Calculated properties

SrZn5P4 (P-3m1, no. 164); MACE-MPA-0 (machine-learned potential); formation energy: -0.37 eV/atom
PdAg2F5 (C2/m); DFT-HSE06 (remark: doubtful: it includes the strain energy of another functional's geometry); formation energy: -1.26 eV/atom
La2Ni4InSi3 (P-4m2, no. 115); DFT-PBEsol; formation energy: -0.69 eV/atom
Al2InGaSe2S2 (P1, no. 1); vdW-DF-C09 (remark: doubtful: it includes the strain energy of another functional's geometry); formation energy: -0.69 eV/atom
Ga3AlNAs3 (P3m1, no. 156); DFT-HSE06; formation energy: -0.25 eV/atom
Pd2CuSb (Immm, no. 71); DFT-PBEsol; formation energy: -0.31 eV/atom
AuCuBi2O2Se2 (P-4m2, no. 115); DFT-r2SCAN; formation energy: -0.65 eV/atom
RbKLi2Cd2Te4 (C222); DFT-r2SCAN; formation energy: -1.03 eV/atom
Nb2Ir2In (P4/mbm); DFT-r2SCAN; formation energy: -0.49 eV/atom
CaPb4Te5 (I4/m, no. 87); SCAN (remark: doubtful: it includes the strain energy of another functional's geometry); formation energy: -0.67 eV/atom
LaSc3As4Te4 (Pm); MACE-MPA-0 (machine-learned potential); formation energy: -1.03 eV/atom
Y2RePt3Si4 (P-4m2, no. 115); DFT-r2SCAN; formation energy: -1.05 eV/atom
NaP3O8 (C2/m); DFT-PBEsol; formation energy: -2.15 eV/atom
AgIn2Cl7 (R-3m); DFT-r2SCAN; formation energy: -0.91 eV/atom
NbFe3 (Pm-3m, no. 221); MACE-MPA-0 (machine-learned potential); formation energy: 0.03 eV/atom
Pd3Se2 (R32, no. 155); DFT-r2SCAN; formation energy: -0.32 eV/atom
In3GaTeSe2S (Cm), Cm order with 0% unlike pairs; r2SCAN+D3(BJ); formation energy: -0.60 eV/atom
ScAuAl (P-62m, no. 189); DFT (LDA) (remark: doubtful: it includes the strain energy of another functional's geometry); formation energy: -0.83 eV/atom
LaNiAs (P63/mmc); DFT-HSE06 (remark: doubtful: it includes the strain energy of another functional's geometry); formation energy: -1.27 eV/atom
In2Ga2AsSb3 (P4mm, no. 99); DFT-HSE06 (remark: doubtful: it includes the strain energy of another functional's geometry); formation energy: 0.06 eV/atom
Sn5Hg2Se3Te4 (Imm2); vdW-DF2 (remark: doubtful: it includes the strain energy of another functional's geometry); formation energy: -0.08 eV/atom
CdAl2HfO6 (P-6m2, no. 187); DFT-r2SCAN; formation energy: -2.34 eV/atom
Al3BN4 (P-6m2, no. 187); PET-OMAD-S (machine-learned potential); formation energy: -0.92 eV/atom
ZnCrO2 (Cmmm, no. 65); DFT-r2SCAN (remark: doubtful: it includes the strain energy of another functional's geometry); formation energy: -1.59 eV/atom